| formula | system | functional | remark | result |
|---|---|---|---|---|
| amorphous In-Ga-Zn oxide (In:Ga:Zn = 1:3:2) | O atom (bonded to 2 In, 1 Ga and 1 Zn; to 2 In and 1 Ga without the defect; 3.89 Å from the defect) at interstitial H (charge -1; as a hydroxyl; nearest metals Ga at 2.3 Å, Zn at 2.4 Å, Zn at 2.7 Å, In at 2.8 Å and Ga at 2.8 Å) | LAK on r2SCAN geometries | such values missed their lab check; a learned potential made the glass; metals trap two of the electrons, and in HSE06 such forms are almost never as stable as charge +1; includes a lasting rearrangement of the glass | C_Q(¹⁷O) 4.25 MHz |
| a-InGaO (In:Ga = 1:2) | O atom (bonded to 1 In and 2 Ga; 3.60 Å from the defect) at interstitial H (charge -1; as H on metal; nearest metals Ga at 1.6 Å, In at 2.5 Å, Ga at 2.7 Å, Ga at 2.8 Å and In at 3.5 Å) | r2SCAN meta-GGA | such values missed their lab check; a learned potential made the glass; usually not the lowest form at this charge; includes a lasting rearrangement of the glass | C_Q(¹⁷O) 4.81 MHz; asymmetry ηQ of the quadrupole coupling tensor 0.86 |
| a-InZnO (In:Zn = 1:1) | O atom (bonded to 2 In and 1 Zn; 2.74 Å from the defect) at an O vacancy holding one H (charge +1; as H on metal; the missing O was bonded to 2 In and 2 Zn; nearest metals Zn at 1.9 Å, In at 2.1 Å, Zn at 2.6 Å, In at 3.0 Å and In at 3.6 Å) | LAK on r2SCAN geometries | such values missed their lab check; a learned potential made the glass | C_Q(¹⁷O) 3.08 MHz |
| amorphous indium gallium zinc oxide with an atomic ratio of In:Ga:Zn = 10:1:1 | O atom (bonded to 4 In at 2.11 to 2.18 Å), sample 6, generated by quenching, no defect introduced | r2SCAN meta-GGA | such values missed their lab check; a learned potential made the glass | C_Q(¹⁷O) 2.03 MHz; asymmetry ηQ of the quadrupole coupling tensor 0.83 |
| amorphous indium gallium zinc oxide with an atomic ratio of In:Ga:Zn = 3:1:1 | O atom (bonded to 3 In and 1 Zn; 3.25 Å from the defect) at an O vacancy with one H 3.9 Å away (charge -1; as H on metal; the missing O was bonded to 2 In and 1 Zn; the metals nearest to the vacant site are Ga at 1.1 Å, Zn at 1.8 Å, Zn at 2.0 Å, In at 3.3 Å and Zn at 3.4 Å) | r2SCAN meta-GGA | such values missed their lab check; a learned potential made the glass; it may ionize in a larger cell; metals trap two of the electrons, and in HSE06 such forms are almost never as stable as charge +1; the sign means little, as η is near 1 | C_Q(¹⁷O) 1.18 MHz; asymmetry ηQ of the quadrupole coupling tensor 0.91 |
| amorphous indium gallium zinc oxide with an atomic ratio of In:Ga:Zn = 4:1:1 | O atom (bonded to 3 In; 3.37 Å from the defect) at an O vacancy (charge 0; the missing O was bonded to 4 In; nearest metals In at 1.9 Å, In at 2.2 Å, In at 2.3 Å, In at 2.7 Å and In at 3.9 Å) | HSE06 on r2SCAN geometries | such values missed their lab check; a learned potential made the glass | C_Q(¹⁷O) 4.68 MHz |
| amorphous In-Ga oxide (In:Ga = 1:5) | O atom (bonded to 3 Ga; 3.90 Å from the defect) at interstitial H (charge -1; as a hydroxyl; nearest metals Ga at 2.2 Å, Ga at 2.3 Å, In at 2.7 Å, Ga at 3.3 Å and Ga at 3.6 Å) | LAK on r2SCAN geometries | such values missed their lab check; a learned potential made the glass; the structure isn't a minimum in HSE06; it may ionize in a larger cell; metals trap two of the electrons, and in HSE06 such forms are almost never as stable as charge +1 | C_Q(¹⁷O) 5.80 MHz |
| amorphous indium gallium zinc oxide with an atomic ratio of In:Ga:Zn = 1:1:2 | O atom (bonded to 2 In, 1 Ga and 1 Zn; 3.59 Å from the defect) at interstitial H (charge -1; as a hydroxyl; nearest metals Zn at 2.5 Å, Zn at 2.6 Å, Zn at 2.6 Å, Zn at 2.6 Å and In at 2.7 Å) | r2SCAN meta-GGA | such values missed their lab check; a learned potential made the glass; it may ionize in a larger cell; metals trap two of the electrons, and in HSE06 such forms are almost never as stable as charge +1; includes a lasting rearrangement of the glass | C_Q(¹⁷O) 2.68 MHz; asymmetry ηQ of the quadrupole coupling tensor 0.29 |